DFT results

| Crystal | Space group | System | Theory | Remark | Result |
|---|---|---|---|---|---|
| Sc$_{5}$CO$_{5}$ | C2/m, monoclinic | point defect V$_{\mathrm{O}}^{0}$ (site 1 of 3), 33-atom supercell, referenced to the pure elements | DFT (r2SCAN) | - | defect formation enthalpy ΔH$_{f}$ 7.3 eV |
| LaNi$_{2}$PN | Cmcm, orthorhombic | - | DFT (r2SCAN) | - | electronic DOS in a window of about ±0.4 eV centered on the Fermi energy 0.620 states/eV per atom |
| MgLaRhGe$_{2}$ | I$\bar{4}$m2, tetragonal | point defect Sr$_{\mathrm{La}}$, on 1 of 5 sublattice sites | AM05+SOC | doubtful: it includes the strain energy of another functional's geometry | substitution energy E$_{sub}$ 1.2 eV |
| Ti$_{3}$Al | I4/mmm, tetragonal | point defect V$_{\mathrm{Al}}^{0}$, 36-atom supercell, Ti-rich conditions | r²SCAN+rVV10 | - | defect formation enthalpy ΔH$_{f}$ 2.6 eV |
| La$_{2}$AgSi | P2$_{1}$/m, monoclinic | - | DFT (LDA) | doubtful: it includes the strain energy of another functional's geometry | E$_{form}$ -0.4 eV/atom |
| Na3WO4Cl | P4/nmm | S substituting for O, 1 in 16 | DFT-PBEsol | doubtful: the cell isn't fully relaxed | substitution energy E$_{sub}$ 2.7 eV |
| NaScAs$_{2}$O$_{7}$ | C2, monoclinic | point defect V$_{\mathrm{As}}^{0}$, 33-atom supercell, referenced to the pure elements | r²SCAN+D3(BJ) | - | defect formation enthalpy ΔH$_{f}$ 9.4 eV |
| K2HgGeSe4 | I-42m | (100) surface, 11.9 Å film | BLYP | doubtful: it includes the strain energy of another functional's geometry | surface energy per unit area 0.2 J m⁻² |
| VOF2 | Pnn2 | - | DFT-PBEsol | - | largest local magnetic moment (spin contribution) 0.768 Bohr magnetons |
| HgC4N2H4Br2 | C2/m | (100) surface, 11.9 Å film | DFT-PBEsol | - | surface energy per unit area 0.0 J m⁻² |
| (1 1 0)-oriented SrLa$_{4}$Se$_{5}$ surface | I4/mmm, tetragonal | 6.0 Å thin film | DFT-PBEsol | - | surface energy per unit area 0.5 J m⁻² |
| Ca2MgO3 | P-3m1 | As substituting for O (next to 3 Ca and 3 Mg), 1 in 12 | DFT-PBEsol | - | substitution energy E$_{sub}$ 8.0 eV |